Calculated properties

a mean-field microkinetic model on r2SCAN+rVV10//rev-vdW-DF2 (worse than guessing on published processes) run on Rh(CH2CHCH2)(CO)2 + NH3 + H2 thermal ALD of Rh on an Rh(111) substrate, reactants dosed in the order listed, doses: 10 Pa for 2 s then 100 Pa for 10 s then 100 Pa for 10 s, with 5 s purges (remark: this model missed its lab check; the model has no sink for the precursor's carbon, so any that stays limits growth; the slab's lower magnetic state isn't used; no growth of Rh; that may be false, as this functional puts deposition too far uphill) finished: net Rh deposition per ALD cycle at 100 °C = 0.044 atoms/nm²
a mean-field microkinetic model on rev-vdW-DF2 (worse than guessing on published processes) run on thermal ALD of RhSi on Si-terminated MnP-type RhSi(011) (axes b < a < c) from RhH(PF3)4, then SiH4, doses: 10 Pa for 2 s then 100 Pa for 10 s, with 5 s purges (remark: this model missed its lab check; growth from the precursor alone may be false; no growth of RhSi, with solid SiP favoured; that may be false, as this functional puts deposition too far uphill) finished: net Rh deposition per ALD cycle at 100 °C = 0.00 atoms/nm², net Si deposition per ALD cycle at 100 °C = 0.00 atoms/nm²